We ran HSE06 on Cu2SO4 [Fddd, no. 70] and found that its calculated electronic band gap is 3.02 eV.